Calculations on orthorhombic Bi3 Fr8 Pd4 Sb1 (Imm2) with PET-MAD-S 1.6 (machine-learned potential) (remark: without LO-TO splitting) yield a highest-frequency Γ mode without LO–TO splitting of 200 cm⁻¹.
With r2SCAN, we obtain for orthorhombic Au1 Ca2 Pt1 (Amm2) (+2.4% uniaxial strain parallel to [100]) (remark: without LO-TO splitting) a highest-frequency Γ mode without LO–TO splitting of 210 cm⁻¹.